Calculated properties

formula  system  method  remark  change in work function on coating [eV]
clean platinum (111) surface  ordered monolayer of the carboxylic acid C8H8O2 (R-COOH → RCOO* + ½ H2, R = benzyl), areal density 5 nm⁻², 2-molecule supercell  r2SCAN+rVV10 on rev-vdW-DF2 geometries  this kind of calculation missed its lab check; such changes were mostly too negative  -1.94